Crystal  Symmetry  System  Functional  Remark  Result
CH3N(CH3)CH2CHCH2 on the Al/Cu-terminated (101) facet of the θ phase of CuAl2  -  -  rev-vdW-DF2  -  adsorption-induced change in zero-point energy 0.04 eV; net atoms-in-molecules (AIM) charge of the adsorbate -0.95 e; adsorption-induced work function change at a coverage of one adsorbate per 1.41 nm² -0.86 eV; ω_max of the adsorbate (harmonic) 3031 cm⁻¹
Rh(cyclo[CCH2CH2CHCHCH2CH2CH]) adsorbed on Rh(211) precovered with 15.0 O per nm²  -  1.07 nm² cell  RPBE//rev-vdW-DF2  the same calculation in rev-vdW-DF2 missed its lab check on clean surfaces; the surface itself rearranges; the search may have missed a lower arrangement of the layer  reaction energy of formation from solid rhodium, gaseous CH4 and gaseous H2 9.73 eV
second intermediate in the aqueous cleavage of the Si-C bond of SiH-CH2 at a corner of the cage Si4(CH2)6, whose other corners bear H (a cluster model of SiC) by acid hydrolysis with H3O⁺  -  3 further explicit waters, etchant at 1 mol/L, dissociative path; at this point: with the bond broken and nothing in its place  ωB97M-V/SMD//B3LYP-D4  -  Si-C Wiberg bond order (bond to the leaving group) 0.15; intrinsic atomic orbital partial charge on the central silicon atom 1.37 e; partial charge on the leaving carbon from intrinsic atomic orbital analysis -0.87 e
clean (0001) surface of ruthenium  -  band of the C-H stretch of CH3 bonded to N (the highest in wavenumber of 4 such; 2 modes per cell) at the reacting site after the step Ti(NMe2)4 → Ti(NMe2)3* + NMe2*, lateral cell size 1.0 nm²  rev-vdW-DF2  such values missed their lab check in r2SCAN+rVV10; the product may have lower forms  intensity-weighted centroid of the harmonic frequencies 3034 cm⁻¹
Ga1 N1  -  Al-Mg pair (AlGa–MgGa), charge 0, spin 1/2, about C1 symmetry, nucleus: N with 3 Ga at 1.90 to 1.91 Å and 1 Mg at 2.05 Å, with the most spin  DD-PBE0 on HSE06 geometries  may not be the lowest state of this charge; not fully relaxed; the cell is far too small for this state  ¹⁴N Fermi contact hyperfine constant 1.50 MHz; ¹⁴N dipolar HFCC A_dip (A∥ = A_iso + 2A_dip) 2.89 MHz; C_Q(¹⁴N) -1.42 MHz; N↑ − N↓ in the atom's Voronoi cell 0.055 electrons
H/Si(100)-(2×1) with one H at each end of every dimer  -  reaction Si-H* + In(acac)3 → Si-In(acac)2* + Hacac (ligand exchange on a hydrogen-ended surface), periodic cell with a 1.18 nm² cross section  transition-state theory on HSE06-D3(BJ)//r²SCAN+rVV10  not checked against measurements; crowded by its periodic images  log10 of the rate constant (s⁻¹) for reaction from the adsorbed state at 100 °C -9.8; log10 of the rate constant (s⁻¹) for reaction from the adsorbed state at 200 °C -5.0; log10 of the rate constant (s⁻¹) for reaction from the adsorbed state at 300 °C -1.8; log10 of the rate constant (s⁻¹) for reaction from the adsorbed state at 400 °C 0.4
TaN  P-62m  P trapped at a vacancy of Ta, the lowest of the inequivalent Ta sites, P next to 3 N  PBEsol on rescaled r²SCAN geometries  not checked against measurements; the small cell strains the interstitial, raising its energy; includes the vacancy's move to another kind of site  binding energy of interstitial phosphorus to the vacancy excluding ZPE (positive for attraction) 4.20 eV; vacancy trap binding energy for the phosphorus interstitial (attraction positive, r2SCAN ZPVE included) 4.22 eV
β-Si3N4(0001) surface with 6.0 NH2 groups and 6.0 NH groups per nm²  -  etch step (*N)TiF3 + HCl(g) → *NH + TiClF3(g) (HCl breaking the last Ti-N back bond; once the site has reacted with 2 HF; Ti in place of the reacting Si atom; the site also has a dative bond to *NH; the site also has a dative bond to *NH2), periodic slab with a lateral area of 1.50 nm²  r²SCAN+rVV10  the reference surface relaxed to a lower form; so low a frequency is only rough  lower bound on the magnitude of the TS imaginary frequency 138 cm⁻¹
bilayer MoSSe along the AbA BcB → AbA CaC sliding path (bottom layer S-Mo-Se, top layer Se-Mo-S, read upward)  -  with +2% biaxial strain applied, stacking notation starts at the bottom, capitals mark anions  optB86b-vdW  not checked against measurements  in-plane lattice parameter a constrained to the monolayer value with the stated strain applied 3.290 Å; change in the electrostatic potential discontinuity, top-side minus bottom-side vacuum 92.0 mV; switchable out-of-plane polarization P_2D (half the absolute change in dipole per area) 0.407 pC/m; monolayer 2D elastic constant C11 109.5 N/m; monolayer 2D elastic constant C12 25.3 N/m
reaction Ni(CH3CH(CH2)CH3)Cl* + H* → NiCl* + CH3CH(CH3)CH3* on Al-terminated Ni2Al3(10-11)  -  -  harmonic transition-state theory on rev-vdW-DF2  this method missed its lab check on barriers; the path may rise further; only an estimate, as no saddle converged  log10 of the forward reaction rate per site in s⁻¹ at unit coverages and 200 °C 1.9; log10 of the forward reaction rate per site in s⁻¹ at unit coverages and 300 °C 3.8; log10 of the forward reaction rate per site in s⁻¹ at unit coverages and 400 °C 5.2; log10 of the reverse rate constant in s⁻¹ at 300 °C, per site at unit coverages 4.6
amorphous In-Ga-Zn oxide (In:Ga:Zn = 2:1:3)  -  Zn atom (bonded to 4 O and 1 H; to 5 O without the defect; 2.17 Å from the defect) at interstitial H (charge -1; as H on metal; nearest metals Zn at 1.9 Å, In at 1.9 Å, Zn at 2.1 Å, Zn at 2.2 Å and In at 3.4 Å)  HSE06 on r²SCAN geometries  such values missed their lab check; a learned potential made the glass; usually not the lowest form at this charge; includes a lasting rearrangement of the glass  QCC C_Q for Zn-67 -18.7 MHz
C-type Y2O3  -  substitutional F on the O site (FO), total magnetic moment 0 μB for q = +1 and 1 μB for q = 0  HISS  the carrier changes its orbital on the way; from an extrapolated curve; such barriers missed their lab check, and real ones can be far lower  classical e⁻ capture barrier (CCD curve crossing, q_initial = +1) 0.11 eV; Marcus barrier for conduction-band electron capture by the +1 charge state 0.11 eV